Computed values

| Crystal | Symmetry | Case | Method | Surface energy [J/m²] |
|---|---|---|---|---|
| As6Zn | Cm | (201) face | r²SCAN | 0.37 |
| Ge2O6Te | P-31m | (11-22) face | r²SCAN+rVV10 | 0.85 |